First-principles data

Ge2AlTaO6 (space group No. 146); vdW-DF-C09; harmonic average of the effective mass of holes over crystal directions 0.578 m_0
Zn3Si2GeC3S3 (space group No. 157); GGA-PBEsol; longitudinal sound velocity v_l (polycrystalline) 7.318 km s⁻¹; isotropic aggregate V_S 4.272 km s⁻¹; Debye temperature from elastic constants 582.5 K